crystal & case & theory & remark & result \\
\hline
hydrogen loss from adsorbed H$_2$O$_2$ (H$_2$O$_2$* → OOH* + H*) on the Rh(111) slab carrying 1.9 preadsorbed C5H4Me groups per nm² & 1.57 nm² cell & rev-vdW-DF2 & - & O-H bond length in the transition state (breaking bond) 1.48 Å; modulus of the imaginary harmonic frequency of the transition structure on a rigid slab 584 cm^-1; Bader charge on the adsorbate in the transition state (net) -0.37 e; zero-point energy correction to the forward activation energy -0.19 eV \\
the reaction H2O* + O* → 2 OH* on Si-terminated HfSi(210) (axes b < c < a) & - & rev-vdW-DF2 & - & O-H bond length in the transition state (breaking bond) 1.32 Å; d$_{TS}$(H-O), forming bond 1.13 Å; modulus of the imaginary harmonic frequency of the transition structure on a rigid slab 524 cm^-1; Bader charge on the adsorbate in the transition state (net) -1.47 e; zero-point energy correction to the forward activation energy -0.10 eV \\
iodine-assisted abstraction CH$_3$OH* + I* → CH$_3$O* + HI* on Mo(110) precovered with 5.3 I per nm² & 1.12 nm² cell & rev-vdW-DF2 & the layer rearranges into a higher form than its reference, and a lower one may exist & O-H bond length in the transition state (breaking bond) 2.01 Å; d$_{TS}$(H-I), forming bond 1.66 Å; modulus of the imaginary harmonic frequency of the transition structure on a rigid slab 392 cm^-1; Bader charge on the adsorbate in the transition state (net) -0.60 e; zero-point energy correction to the forward activation energy -0.15 eV \\
surface step H$_2$O* + F* → HF* + OH* on the (111) face of platinum & - & rev-vdW-DF2 & the saddle is mainly another motion than the bond's breaking & O-H bond length in the transition state (breaking bond) 1.47 Å; d$_{TS}$(H-F), forming bond 1.00 Å; modulus of the imaginary harmonic frequency of the transition structure on a rigid slab 84 cm^-1; Bader charge on the adsorbate in the transition state (net) -0.45 e; zero-point energy correction to the forward activation energy -0.02 eV \\
OH* dissociation step to H* + O* on NiSi(111), Ni/Si termination, 13.0 O per nm² precoverage & 1.16 nm² cell & rev-vdW-DF2 & the layer has a lower arrangement that the search missed; the surface itself rearranges; the layer rearranges into a lower form than its reference; may include a further rebuilding of the surface & O-H bond length in the transition state (breaking bond) 1.29 Å; modulus of the imaginary harmonic frequency of the transition structure on a rigid slab 1018 cm^-1; Bader charge on the adsorbate in the transition state (net) -1.24 e \\
HCOOH* → HCOO* + H* step on an Ru(0001) slab with 1.3 chd per nm² already adsorbed & 1.59 nm² cell, chd: 1,3-cyclohexadiene & rev-vdW-DF2 & the search may have missed a lower arrangement of the layer & O-H bond length in the transition state (breaking bond) 1.34 Å; modulus of the imaginary harmonic frequency of the transition structure on a rigid slab 1042 cm^-1; Bader charge on the adsorbate in the transition state (net) -0.41 e; zero-point energy correction to the forward activation energy -0.17 eV \\